{"formula": "amorphous Si60Sr24Ca16 oxide", "xc": "r2SCAN+rVV10", "remark": "a learned potential made the glass; this method failed its lab check; its conductivities tend to be low", "Allen–Feldman thermal conductivity κAF at T = 100 K [W/m·K]": 0.394, "Allen–Feldman thermal conductivity κAF at T = 150 K [W/m·K]": 0.515, "Allen–Feldman thermal conductivity κAF at T = 200 K [W/m·K]": 0.595, "Allen–Feldman thermal conductivity κAF at T = 250 K [W/m·K]": 0.651, "Allen–Feldman thermal conductivity κAF at T = 400 K [W/m·K]": 0.749, "Allen–Feldman thermal conductivity κAF at T = 500 K [W/m·K]": 0.784}
{"formula": "amorphous Si69Al17Ca14 oxynitride with 25% N", "xc": "r2SCAN+rVV10", "remark": "a learned potential made the glass; this method failed its lab check; its conductivities tend to be low", "Allen–Feldman thermal conductivity κAF at T = 600 K [W/m·K]": 1.18}
{"formula": "amorphous As26Se41Te33", "xc": "r2SCAN+rVV10", "remark": "a learned potential made the glass; this method failed its lab check; its conductivities tend to be low", "Allen–Feldman thermal conductivity κAF at T = 100 K [W/m·K]": 0.128, "Allen–Feldman thermal conductivity κAF at T = 150 K [W/m·K]": 0.134, "Allen–Feldman thermal conductivity κAF at T = 200 K [W/m·K]": 0.136, "Allen–Feldman thermal conductivity κAF at T = 250 K [W/m·K]": 0.137, "Allen–Feldman thermal conductivity κAF at T = 400 K [W/m·K]": 0.138, "Allen–Feldman thermal conductivity κAF at T = 500 K [W/m·K]": 0.138}
{"formula": "glassy C52Si34H14 (density 2.204 g/cm³)", "xc": "r2SCAN+rVV10", "remark": "a learned potential made the glass; this method failed its lab check; its conductivities tend to be low", "Allen–Feldman thermal conductivity κAF at T = 100 K [W/m·K]": 0.375, "Allen–Feldman thermal conductivity κAF at T = 150 K [W/m·K]": 0.582, "Allen–Feldman thermal conductivity κAF at T = 200 K [W/m·K]": 0.730, "Allen–Feldman thermal conductivity κAF at T = 250 K [W/m·K]": 0.833, "Allen–Feldman thermal conductivity κAF at T = 400 K [W/m·K]": 0.995, "Allen–Feldman thermal conductivity κAF at T = 500 K [W/m·K]": 1.04}
{"formula": "amorphous Ge47In13Te40", "xc": "r2SCAN+rVV10", "remark": "a learned potential made the glass; this method failed its lab check; its conductivities tend to be low", "Allen–Feldman thermal conductivity κAF at T = 100 K [W/m·K]": 0.157, "Allen–Feldman thermal conductivity κAF at T = 150 K [W/m·K]": 0.166, "Allen–Feldman thermal conductivity κAF at T = 200 K [W/m·K]": 0.169, "Allen–Feldman thermal conductivity κAF at T = 250 K [W/m·K]": 0.171, "Allen–Feldman thermal conductivity κAF at T = 400 K [W/m·K]": 0.173, "Allen–Feldman thermal conductivity κAF at T = 500 K [W/m·K]": 0.174}
{"formula": "glassy As5Se51S44", "xc": "r2SCAN+rVV10", "remark": "a learned potential made the glass; this method failed its lab check; its conductivities tend to be low", "Allen–Feldman thermal conductivity κAF at T = 600 K [W/m·K]": 0.132}
{"formula": "glassy 51.5In2O3–48.5SnO2 (mol%)", "xc": "r2SCAN+rVV10", "remark": "a learned potential made the glass; this method failed its lab check; its conductivities tend to be low", "Allen–Feldman thermal conductivity κAF at T = 600 K [W/m·K]": 0.883}
{"formula": "glassy 48.1Al2O3–19.3SiO2–17.8HfO2–14.8SrO (mol%)", "xc": "r2SCAN+rVV10", "remark": "a learned potential made the glass; this method failed its lab check; its conductivities tend to be low", "Allen–Feldman thermal conductivity κAF at T = 100 K [W/m·K]": 0.416, "Allen–Feldman thermal conductivity κAF at T = 150 K [W/m·K]": 0.616, "Allen–Feldman thermal conductivity κAF at T = 200 K [W/m·K]": 0.766, "Allen–Feldman thermal conductivity κAF at T = 250 K [W/m·K]": 0.876, "Allen–Feldman thermal conductivity κAF at T = 400 K [W/m·K]": 1.06, "Allen–Feldman thermal conductivity κAF at T = 500 K [W/m·K]": 1.13}
{"formula": "glassy Hf0.7Al0.22Zr0.08O1.15N0.493", "xc": "r2SCAN+rVV10", "remark": "a learned potential made the glass; this method failed its lab check; its conductivities tend to be low", "Allen–Feldman thermal conductivity κAF at T = 100 K [W/m·K]": 0.379, "Allen–Feldman thermal conductivity κAF at T = 150 K [W/m·K]": 0.529, "Allen–Feldman thermal conductivity κAF at T = 200 K [W/m·K]": 0.650, "Allen–Feldman thermal conductivity κAF at T = 250 K [W/m·K]": 0.741, "Allen–Feldman thermal conductivity κAF at T = 400 K [W/m·K]": 0.896, "Allen–Feldman thermal conductivity κAF at T = 500 K [W/m·K]": 0.945}
{"formula": "glassy Ag21Te79", "xc": "r2SCAN+rVV10", "remark": "a learned potential made the glass; this method failed its lab check; its conductivities tend to be low", "Allen–Feldman thermal conductivity κAF at T = 600 K [W/m·K]": 0.178}
{"formula": "amorphous Sb24Ge18S58", "xc": "r2SCAN+rVV10", "remark": "a learned potential made the glass; this method failed its lab check; its conductivities tend to be low", "Allen–Feldman thermal conductivity κAF at T = 600 K [W/m·K]": 0.181}
{"formula": "glassy 69.5ZrO2–23.5TiO2–7Bi2O3 (mol%)", "xc": "r2SCAN+rVV10", "remark": "a learned potential made the glass; this method failed its lab check; its conductivities tend to be low", "Allen–Feldman thermal conductivity κAF at T = 100 K [W/m·K]": 0.440, "Allen–Feldman thermal conductivity κAF at T = 150 K [W/m·K]": 0.641, "Allen–Feldman thermal conductivity κAF at T = 200 K [W/m·K]": 0.787, "Allen–Feldman thermal conductivity κAF at T = 250 K [W/m·K]": 0.889, "Allen–Feldman thermal conductivity κAF at T = 400 K [W/m·K]": 1.05, "Allen–Feldman thermal conductivity κAF at T = 500 K [W/m·K]": 1.10}
{"formula": "glassy 46.7In2O3–20Al2O3–33.3ZnO (mol%)", "xc": "r2SCAN+rVV10", "remark": "a learned potential made the glass; this method failed its lab check; its conductivities tend to be low", "Allen–Feldman thermal conductivity κAF at T = 600 K [W/m·K]": 0.883}
{"formula": "amorphous C32Si29N26H13 at 2.337 g/cm³", "xc": "r2SCAN+rVV10", "remark": "a learned potential made the glass; this method failed its lab check; its conductivities tend to be low", "Allen–Feldman thermal conductivity κAF at T = 600 K [W/m·K]": 1.25}
{"formula": "amorphous Al68La32 oxide", "xc": "r2SCAN+rVV10", "remark": "a learned potential made the glass; this method failed its lab check; its conductivities tend to be low", "Allen–Feldman thermal conductivity κAF at T = 600 K [W/m·K]": 1.06}
{"formula": "glassy 62.5Si3N4–37.5AlN (mol%)", "xc": "r2SCAN+rVV10", "remark": "a learned potential made the glass; this method failed its lab check; its conductivities tend to be low", "Allen–Feldman thermal conductivity κAF at T = 600 K [W/m·K]": 1.90}
{"formula": "glassy SiO0.494N1.004", "xc": "r2SCAN+rVV10", "remark": "a learned potential made the glass; this method failed its lab check; its conductivities tend to be low", "Allen–Feldman thermal conductivity κAF at T = 600 K [W/m·K]": 1.58}
{"formula": "glassy 78.7HfO2–12.4Y2O3–9SrO (mol%)", "xc": "r2SCAN+rVV10", "remark": "a learned potential made the glass; this method failed its lab check; its conductivities tend to be low", "Allen–Feldman thermal conductivity κAF at T = 100 K [W/m·K]": 0.417, "Allen–Feldman thermal conductivity κAF at T = 150 K [W/m·K]": 0.566, "Allen–Feldman thermal conductivity κAF at T = 200 K [W/m·K]": 0.676, "Allen–Feldman thermal conductivity κAF at T = 250 K [W/m·K]": 0.753, "Allen–Feldman thermal conductivity κAF at T = 400 K [W/m·K]": 0.874, "Allen–Feldman thermal conductivity κAF at T = 500 K [W/m·K]": 0.911}
{"formula": "glassy 62.5ZnO–25In2O3–12.5SnO2 (mol%)", "xc": "r2SCAN+rVV10", "remark": "a learned potential made the glass; this method failed its lab check; its conductivities tend to be low", "Allen–Feldman thermal conductivity κAF at T = 600 K [W/m·K]": 0.861}
{"formula": "glassy Si67C33 (density 2.599 g/cm³)", "xc": "r2SCAN+rVV10", "remark": "a learned potential made the glass; this method failed its lab check; its conductivities tend to be low", "Allen–Feldman thermal conductivity κAF at T = 100 K [W/m·K]": 0.432, "Allen–Feldman thermal conductivity κAF at T = 150 K [W/m·K]": 0.637, "Allen–Feldman thermal conductivity κAF at T = 200 K [W/m·K]": 0.766, "Allen–Feldman thermal conductivity κAF at T = 250 K [W/m·K]": 0.849, "Allen–Feldman thermal conductivity κAF at T = 400 K [W/m·K]": 0.965, "Allen–Feldman thermal conductivity κAF at T = 500 K [W/m·K]": 0.998}
{"formula": "amorphous Ge23Sb23Se54", "xc": "r2SCAN+rVV10", "remark": "a learned potential made the glass; this method failed its lab check; its conductivities tend to be low", "Allen–Feldman thermal conductivity κAF at T = 600 K [W/m·K]": 0.162}
{"formula": "glassy 55Ta2O5–45Nb2O5 (mol%)", "xc": "r2SCAN+rVV10", "remark": "a learned potential made the glass; the cells have voids; this method failed its lab check; its conductivities tend to be low", "Allen–Feldman thermal conductivity κAF at T = 100 K [W/m·K]": 0.342, "Allen–Feldman thermal conductivity κAF at T = 150 K [W/m·K]": 0.459, "Allen–Feldman thermal conductivity κAF at T = 200 K [W/m·K]": 0.541, "Allen–Feldman thermal conductivity κAF at T = 250 K [W/m·K]": 0.601, "Allen–Feldman thermal conductivity κAF at T = 400 K [W/m·K]": 0.703, "Allen–Feldman thermal conductivity κAF at T = 500 K [W/m·K]": 0.737}
{"formula": "glassy Si0.68Ca0.32O1.264N0.277", "xc": "r2SCAN+rVV10", "remark": "a learned potential made the glass; this method failed its lab check; its conductivities tend to be low", "Allen–Feldman thermal conductivity κAF at T = 600 K [W/m·K]": 1.03}
{"formula": "glassy 82.2TiO2–11.1Nb2O5–6.7PbO (mol%)", "xc": "r2SCAN+rVV10", "remark": "a learned potential made the glass; this method failed its lab check; its conductivities tend to be low", "Allen–Feldman thermal conductivity κAF at T = 600 K [W/m·K]": 1.23}